Q: What does r2SCAN give for Si segregated at the Σ5 (310)[001] symmetric tilt grain boundary in fcc Cu (most stable interstitial site, one solute atom per 0.81 nm²) (remark: this method missed its lab check)?
A: The impurity segregation energy with respect to the substitutional position in bulk Cu (negative = attractive) is -0.14 eV.

Q: What does r2SCAN give for Sb at the Cu(111)/β-Si3N4(0001) coincidence interface (one solute atom per 0.50 nm², matched at 9:1 surface cells, rotated by 0°, Si3N4 strained by -0.3% and -0.3%) (remark: not checked against measurements; an idealized interface, with no sites tried inside the Si3N4)?
A: The E_seg,min (from a bulk Cu substitutional site, negative if bound) is -0.62 eV.

Q: What does r2SCAN give for Si segregant at the N-terminated Cu(111)/WC-type TaN(0001) coincidence interface (substituting for Cu 0.8 Å from the interface plane, one solute atom per 0.66 nm², matched at 4:3 surface cells, rotated by 30°, TaN strained by -0.6% and -0.6%) (remark: not checked against measurements; an idealized interface, with no sites tried inside the TaN)?
A: The impurity segregation energy with respect to the substitutional position in bulk Cu (negative = attractive) is 0.00 eV.

Task: estimate the r2SCAN result for interfacial S in the Cu(111)/Ti-TiN(111) coincidence interface (Ti-terminated TiN) (substituting on the most open Cu site, one solute atom per 0.66 nm², matched at 4:3 surface cells, rotated by 30°, TiN strained by -2.4% and -2.4%) (remark: not checked against measurements; an idealized interface, with no sites tried inside the TiN).
Answer: impurity segregation energy with respect to the substitutional position in bulk Cu (negative = attractive) -1.16 eV